Computed values

DFT (r2SCAN) run on ScPtIn (P-62m) finished: main component V_zz of the EFG tensor at Sc = 1.69 ×10²¹ V/m², EFG asymmetry parameter η at the Sc site = 0.21, abs(C_Q) for Sc = 9.00 MHz, highest pure quadrupole resonance frequency of scandium = 1.92 MHz, main component V_zz of the EFG tensor at In = 7.86 ×10²¹ V/m², EFG asymmetry parameter η at the In site = 0.32